DFT results

H-covered Ru(0001) (θ = 1 ML, fcc sites), surface Ru atom (bonded to 3 H and 9 Ru, and to Si of the adsorbate; 0.2 Å above the adsorbate-free surface's top heavy atom) beside intact adsorbed SiF2, adsorbed at an areal density of 0.99/nm² by PBEsol ΔSCF on r²SCAN+rVV10 geometries (remark: its lab check passed, but had no case like this; a bond of the surface opens) → core-level Ru 3d5/2 binding energy (from the Fermi level, calibrated to one measured line) 279.98 eV, core-level Ru 3d5/2 binding-energy shift (relative to the substrate's own line) -0.01 eV